First-principles data

Calculations on CrNi6As (P4/mmm) with MACE-MPA-0 (machine-learned potential) yield a V/N of 11.4 Å^3/atom.
Calculations on Rb2FeSe2 (Ibam) with HSE06 hybrid DFT yield a V/N of 32.5 Å^3/atom.
Calculations on Cs2KZrOF5 (I4mm) with r2SCAN meta-GGA yield a V/N of 20.1 Å^3/atom.
Calculations on Zr3TiSe8 (Imm2) with GFN1-xTB (tight binding) yield a V/N of 24.3 Å^3/atom.
With HSE06 hybrid DFT, we obtain for PbZn3SSe3 (Pmm2) (+1.5% uniaxial deformation along [010]) a V/N of 25.6 Å^3/atom.
Calculations on Ag8In2SnPbSb4 (Cmmm) with SevenNet-l3i5 (machine-learned potential) yield a V/N of 23.6 Å^3/atom.
Calculations on Bi2RuFeO6 (P4/mmm) (under 5 GPa pressure) with CHGNet 0.3.0 (machine-learned potential) yield a V/N of 12.2 Å^3/atom.
With HISS, we obtain for Nb3VCrN5 (R3m) a V/N of 10.1 Å^3/atom.